First-principles data

| formula | symmetry | case | functional | remark | isotropic ²⁷Al hyperfine coupling a [MHz] | axial ²⁷Al hyperfine coupling b (A∥ = a + 2b) [MHz] |
|---|---|---|---|---|---|---|
| alpha-Al2O3 | R-3c | Mg on Al's site next to interstitial H, charge +1, spin 1/2, about C1 symmetry, nucleus: Al with 6 O at 1.85 to 1.95 Å, 1.92 Å from the atom with the most spin | HSE06 | this charge is never the stable one; the isotropic part lacks core polarization | -16.6 | 1.05 |
| wurtzite aluminium nitride | P63mc, no. 186 | antisite Al on the N sublattice (Al_N), charge +3, spin 1/2, about C1 symmetry, nucleus: Al with 4 N at 1.87 to 1.91 Å, 4.68 Å from the atom with the most spin | DD-PBE0 on HSE06 geometries | this charge is never the stable one; the isotropic part lacks core polarization | 24.3 | 2.02 |